A 2D sheet of WTe2 [P-6m2, hexagonal] (1 layer) was studied in HSE06+BSE, where its EB of the lowest-lying direct exciton equals 0.388 eV and its E_opt (first bright exciton) equals 1.071 eV. HfP2O6Cl2 [P-3m1, trigonal] was studied in G0W0+BSE, where its EB of the lowest-lying direct exciton equals 1.136 eV and its refractive index at λ = 589 nm from the Bethe–Salpeter equation equals 1.701. Within G0W0+BSE, a sheet of Ga2SeS [Pmn21] (1 layer) is found to have an EB of the lowest-lying direct exciton of 0.656 eV. Within HSE06+BSE, a 2D sheet of PtPdSe4 [C2/m, monoclinic] (1 layer) is found to have an EB of the lowest-lying direct exciton of 0.422 eV and an E_opt (first bright exciton) of 1.025 eV. Within HSE06+BSE, a 2D sheet of AlB2N3 [P63/mcm, hexagonal] (1 layer) is found to have an EB of the lowest-lying direct exciton of 1.865 eV and an E_opt (first bright exciton) of 3.056 eV. A 2D sheet of ScTeI [P3m1, trigonal] (1 layer) was studied in HSE06+BSE, where its EB of the lowest-lying direct exciton equals 0.901 eV and its E_opt (first bright exciton) equals 1.816 eV. Within HSE06+BSE, a 2D sheet of CdI2 [R-3m, rhombohedral] (1 layer) is found to have an EB of the lowest-lying direct exciton of 1.140 eV and an E_opt (first bright exciton) of 2.965 eV. Within HSE06+BSE, Ca4H3F5 [Pm, monoclinic] is found to have an EB of the lowest-lying direct exciton of 1.241 eV, an E_opt (first bright exciton) of 4.845 eV and a refractive index at λ = 589 nm from the Bethe–Salpeter equation of 1.826.